Calculated properties

## InGaZnO₄ (amorphous, bare surface), surface Zn atom (bonded to 3 O, and to O of the adsorbate; 1.6 Å below the adsorbate-free surface's top heavy atom) beside intact adsorbed CoCp(CO)2, adsorption density 0.86 nm⁻²
HSE06 ΔSCF on r²SCAN+rVV10 geometries results
remark: its lab check passed, but had no case like this; one small patch, and a learned potential made the glass; its calibration, in a metal, may not carry over; a bond of the surface opens
Zn 2p3/2 XPS peak position on a binding-energy scale zeroed at the adsorbate-free surface's vacuum level and calibrated with one measured line: 1027.51 eV

## hydroxyl-covered wurtzite-type ZnO(0001) bearing 5.6 bridge-bonded OH groups per square nanometer, surface Zn atom (bonded to 3 O, and to O of the adsorbate; 1.4 Å below the adsorbate-free surface's top heavy atom) beside the adsorbed product of the step O-GaEt2* + H2O → O-GaEt(OH)* + C2H6 (earlier: GaEt3 binds at O-H and loses Et as C2H6), adsorption density 0.92 nm⁻²
r²SCAN ΔSCF on r²SCAN+rVV10 geometries results
remark: its lab check passed, but had no case like this; the slab has an unscreened polarization field; the slab's own field lowers the top's lines by roughly 0.2 eV against the substrate's; its calibration, in a metal, may not carry over; the product may have lower forms
Zn 2p3/2 XPS peak position on a binding-energy scale zeroed at the adsorbate-free surface's vacuum level and calibrated with one measured line: 1024.01 eV

## zinc-blende ZnS(110), with one H2S for each top Zn, a third of them split into SH and H, surface Zn atom (bonded to 4 S; 3.9 Å below the surface's top heavy atom; one of 3 alike)
PBEsol ΔSCF on r²SCAN+rVV10 geometries results
remark: its lab check passed, but had no case like this; the surface is metastable, as it has a lower form; its calibration, in a metal, may not carry over
Zn 2p3/2 photoelectron peak position on a vacuum-referenced binding-energy scale calibrated with one experimental line: 1026.40 eV

## α-Al₂O₃ (0001) (hydroxylated, bridging OH: 15.3 nm⁻²), Zn atom (bonded to 2 C, and to O of the surface) of intact adsorbed ZnEt2, adsorption density 0.73 nm⁻²
HSE06 ΔSCF on r²SCAN+rVV10 geometries results
remark: its lab check passed, but had no case like this; its calibration, in a metal, may not carry over
Zn 2p3/2 XPS peak position on a binding-energy scale zeroed at the adsorbate-free surface's vacuum level and calibrated with one measured line: 1026.02 eV

## clean Cu(111) surface, Zn atom (in C2H5Zn; bonded to C, and to 3 Cu of the surface) of reacted ZnEt2 (split into C2H5Zn (on Cu) and C2H5 (on Cu)), adsorption density 0.67 nm⁻²
RPBE ΔSCF on r²SCAN+rVV10 geometries results
remark: its lab check passed, but had no case like this; its calibration, in a metal, may not carry over; other products may be lower
Zn 2p3/2 core-level binding energy relative to EF (calibrated against one experimental peak): 1021.29 eV

## hydroxylated m-HfO₂(1̄11) with terminal and bridging OH coverages of 2.3 and 2.3 nm⁻², Zn atom (in C2H5Zn; bonded to C, and to 2 O of the surface) of the adsorbed product of the step O-H* + ZnEt2 → O-ZnEt* + C2H6, adsorption density 0.76 nm⁻²
r²SCAN ΔSCF on r²SCAN+rVV10 geometries results
remark: its lab check passed, but had no case like this; its calibration, in a metal, may not carry over; the product may have lower forms
Zn 2p3/2 XPS peak position on a binding-energy scale zeroed at the adsorbate-free surface's vacuum level and calibrated with one measured line: 1026.84 eV

## clean Al(111) surface, Zn atom (in C2H5Zn; bonded to C, and to 3 Al of the surface) of reacted ZnEt2 (split into C2H5Zn (on Al) and C2H5 (on Al)), adsorption density 0.91 nm⁻²
PBEsol ΔSCF on r²SCAN+rVV10 geometries results
remark: its lab check passed, but had no case like this; its calibration, in a metal, may not carry over; other products may be lower
Zn 2p3/2 core-level binding energy relative to EF (calibrated against one experimental peak): 1021.42 eV

## gaseous bis(acetylacetonato)zinc (Zn(acac)2), Zn atom (bonded to 4 O), isolated molecule
HSE06 ΔSCF on r²SCAN+rVV10 geometries results
remark: its lab check passed, but lacked some of these elements; its calibration, in a metal, may not carry over
Zn 2p3/2 photoelectron peak position on a vacuum-referenced binding-energy scale calibrated with one experimental line: 1027.14 eV

## clean (010) face of orthorhombic NiSi (Pnma, shortest axis b), Zn atom (in C2H5Zn; bonded to C, and to 2 Si and 2 Ni of the surface) of reacted ZnEt2 (split into C2H5Zn (on Ni and Si) and C2H5 (on Si)), adsorption density 0.44 nm⁻²
PBEsol ΔSCF on r²SCAN+rVV10 geometries results
remark: its lab check passed, but had no case like this; the thin slab distorts; the surface is metastable, as it has a lower form; its calibration, in a metal, may not carry over; other products may be lower
Zn 2p3/2 core-level binding energy relative to EF (calibrated against one experimental peak): 1021.27 eV

## bare NiAl(110), Zn atom (in CH3Zn; bonded to C, and to 2 Ni and Al of the surface) of reacted ZnMe2 (split into CH3Zn (on Al and Ni) and CH3 (on Al and Ni)), coverage 1.08 per nm²
PBEsol ΔSCF on r²SCAN+rVV10 geometries results
remark: its lab check passed, but had no case like this; its calibration, in a metal, may not carry over; other products may be lower
Zn 2p3/2 core-level binding energy relative to EF (calibrated against one experimental peak): 1021.32 eV